r²SCAN+rVV10 predicts that Co4Mn5S8Cl2 (P-4m2) has a density of 3.63 g/cm³ and a cohesive energy of 4.30 eV/atom.